First-principles data

| compound | symmetry | case | method | remark | average DOS within approximately ±0.4 eV of the Fermi level [states/eV per atom] |
|---|---|---|---|---|---|
| Ru3CoNi2Al6 | Amm2 | Ag dopant on a Ru site (Ag_Ru) (next to 8 Al, 2 Co, 1 Ni and 3 Ru), 1 in 6 | r²SCAN+SOC | - | 0.349 |
| CoNiCuAl | F-43m | - | TM | - | 0.896 |
| niobium(IV) selenide (NbSe2) | P63/mmc | Bi dopant on a Se site (Bi_Se) (site 2 of 2), 1 in 32 | HSE06+D3(BJ) | doubtful: the cells may differ in a second way, such as a distortion that only some of them made, so their differences needn't come from the stated change | 0.424 |
| Zr2Ta2WC5 | C2/m | neutral Zr-site vacancy (V_Zr), 30-atom cell | HSE12s | - | 0.214 |